{"compound": "α-cristobalite SiO2(101) with 4.9 single silanols per nm²", "system": "reaction O-Cu(acac)* + N2H4 → O-Cu(NHNH2)* + Hacac (co-reactant's ligand exchange; following O-H* + Cu(acac)2 → O-Cu(acac)* + Hacac; the grafted Cu is bonded to one O of the surface), 1.63 nm² cell", "method": "r2SCAN+rVV10", "net Bader charge of the reacting Cu atom at the saddle point [e]": 0.89, "net Bader charge of the reacting N atom at the saddle point [e]": -0.63}